DFT results

1. low-density amorphous InGaZnO4 (5.53 g/cm³), O atom (bonded to 2 In and 1 Ga; 2.38 Å from the defect) at an O vacancy (charge 0; the missing O was bonded to 1 In, 2 Ga and 1 Zn; nearest metals Zn at 1.5 Å, Ga at 1.7 Å, Ga at 2.3 Å, In at 2.4 Å and Ga at 3.7 Å): HSE06 on r²SCAN geometries (remark: such values missed their lab check; a learned potential made the glass) nuclear quadrupole coupling constant C_Q of ¹⁷O 6.08 MHz
2. Ga2O3 in the amorphous state, O atom (of a hydroxyl; neighbours Ga at 1.90 Å (which has 4 O), Ga at 2.15 Å (5 O); H at 0.970 Å; 0.97 Å from the defect) at interstitial H (charge +1; as a hydroxyl; nearest metals Ga at 2.4 Å, Ga at 2.6 Å, Ga at 2.6 Å, Ga at 3.1 Å and Ga at 3.4 Å): LAK on r²SCAN geometries (remark: such values missed their lab check; a learned potential made the glass; includes a lasting rearrangement of the glass; the sign means little, as η is near 1) nuclear quadrupole coupling constant C_Q of ¹⁷O -6.39 MHz, electric field gradient asymmetry parameter 0.82
3. β-Si3N4(0001) with 6.0 NH2 and 6.0 NH per nm², Si atom (in Cl5Si2; bonded to 2 Cl and Si, and to N of the surface) of the adsorbed product of the step N-H* + Si2Cl6 → N-Si(SiCl3)Cl2* + HCl (SiCl3 = trichlorosilyl), coverage 0.67 per nm²: r²SCAN+rVV10 (remark: the product may have lower forms) distance from Si to its nearest bonded Cl neighbour 2.06 Å, Si-Cl bond length (max) 2.07 Å, bond distance R(Si–Si) 2.34 Å, Si(adsorbate)-N(surface) bond distance 1.67 Å, height above the topmost non-hydrogen atom of the adsorbate-free surface 1.6 Å
4. gaseous ZnMe(CH2SiMe3), name: methyl(trimethylsilylmethyl)zinc: r²SCAN-D4//ωB97X-D3(BJ) (remark: not checked against measurements) first adiabatic ionization energy 8.09 eV